DFT-r2SCAN predicts that Rh$_6$V$_7$ (R$\bar{3}$m) has a mean Bader basin volume (V) of 11.4 Å³ and a mean Bader basin volume (Rh) of 17.4 Å³.